Simulation summary

Sn6C5Ge [P3m1]
functional: DFT-LDA
enthalpy of formation: 0.79 eV atom⁻¹

rhombohedral GaInPSb [R3m, #160], -1.5% biaxial strain parallel to (0001)
functional: DFT (PBEsol)
out-of-plane strain ε_⊥ for the (0001) orientation: 0.786 %